Calculated properties

Fe-Pt compound Fe$_2$Pt (I4$_1$/amd, tetragonal) | r²SCAN | volume per atom: 13 Å^3/atom
lanthanum manganese indium oxide (LaMnInO$_5$) (Pbam, orthorhombic) | r2SCAN+U | volume per atom: 13 Å^3/atom
BaSI (Immm, orthorhombic) | r2SCAN+rVV10 | volume per atom: 39 Å^3/atom
Ba-Au-Bi compound Ba$_2$AuBi (Fm$\bar{3}$m, cubic) | optB86b-vdW | volume per atom: 35 Å^3/atom